{"formula": "tetragonal CsIn4Br5", "sg": "I4/m", "xc": "rev-vdW-DF2", "remark": "doubtful: it includes the strain energy of another functional's geometry", "ΔE_f [eV per atom]": -1.1}
{"formula": "orthorhombic barium monosilicide", "sg": "Pnma", "xc": "r2SCAN", "remark": "doubtful", "electron-phonon coupling constant λ": 0.135, "electron mean free path (EMFP) at room temperature [nm]": 12.91}
{"formula": "orthorhombic AgTlTe", "sg": "Pnma", "xc": "rMS-RPBEl", "remark": "doubtful: it includes the strain energy of another functional's geometry", "ΔE_f [eV per atom]": -0.2, "measured": "formation enthalpy -63.6 kJ/mol (298 K, EMF)"}
{"formula": "trigonal Sn2PtSe6", "sg": "P-31m", "case": "-0.75% biaxial strain parallel to (0001)", "xc": "r²SCAN+rVV10", "ε_⊥ (normal to the (0001) plane) [%]": 0.776}